DFT results

Calculations on NiSi in P63/mmc (started as NiAs type) with MACE-MPA-0 (machine-learned potential) yield an energy relative to the P213 structure of 62.42 meV/atom.
With GFN1-xTB (tight binding), we obtain for CoSi in F-43m an energy relative to the P213 structure of 492.7 meV/atom.